First-principles data

LDA predicts that MoCrSe6 (Fm-3m) has a calculated VBM–CBM gap of 0.00 eV.

SCAN gives SrAl2PbO6 (P4/mmm) a N(E) within ~0.2 eV of EF of 0.555 states/eV per atom.